According to DFT-PBEsol, hexagonal manganese bismuth (P63/mmc) (at 4.5 GPa) has a magnetic moment of 1.60 μB per atom. As measured, MnBi (low-temperature phase, P63/mmc) at ambient pressure has a saturation moment per atom of 1.98 μB.

According to DFT-PBEsol, orthorhombic TiMoSi4 (titanium molybdenum silicide) (F222) has a volume of 13.5 Å³ per atom.

At the DFT-PBEsol level, rhombohedral Hg2Ge2N3Cl3 (R3) shows an electron effective mass of 0.12 electron masses.

At the DFT-r2SCAN level, monoclinic K6TiCrO7 (potassium titanium chromium oxide) (Pc) shows a theoretical gap between filled and empty bands at the mesh's k-points, which can be wider than the band gap (0 if under 0.1 eV) of 1.88 eV.